Simulation summary

According to SevenNet-l3i5 (machine-learned potential), L12 Ag3Au (Pm-3m, No. 221) (in the Ag3In lattice) has a bulk modulus of 76 GPa.

According to DFT (LDA), InAlO3 (R3m, No. 160) (-0.8% uniaxial deformation along [0001]) has a volume of 11 Å³ per atom.

According to CHGNet 0.3.0 (machine-learned potential), Co2GeSi (P21, No. 4) (+3% uniaxial deformation along [100]) has a volume of 12 Å³ per atom.

At the DFT (PBE) level, Ta2NbWO8 (C2/m) (+2.4% biaxial strain in the (001) plane) shows a lattice constant a of 10.20 Å, a lattice constant b of 5.834 Å, a lattice constant c of 4.831 Å, a density of 8.859 g/cm³, a mean distance to the nearest neighbour of 2.029 Å and a shortest distance from Nb to its first shell of neighbours of 2.049 Å.

At the Stillinger-Weber (force field) level, CdZn3Te4 (Amm2, No. 38) shows a volume of 30 Å³ per atom.

At the DFT (LDA) level, InAl3O6 (R32, No. 155) (R3 site ordering, fraction of unlike pairs = 38%) (remark: doubtful: it includes the strain energy of another functional's geometry) shows an energy of formation of -3.1 eV per atom.

At the PBE+D3(BJ) level, α-NaS (+2.4% (0001) biaxial strain) shows a hole mass (harmonic mean over directions) of 1.108 m_e.

According to DFT (PBEsol), Ba2PbTiO6 (Pmm2, No. 25) (-1.2% uniaxial deformation along [100]) has a volume of 14 Å³ per atom.